First-principles data

Formula; Symmetry; System; Functional; Remark; Maximum spin magnetic moment on a single atom [μ_B]
InGaZnO₄ (IGZO); R3m, rhombohedral; Ir on the Ga site, sublattice concentration 1/4; PBEsol+U; doubtful: differences from other cells or methods may come from unequal k-meshes, smearings or other settings; 1.363
NpI₃ (neptunium triiodide); Cmcm, orthorhombic; free-standing 2D crystal, layer count 1; rVV10; -; 3.846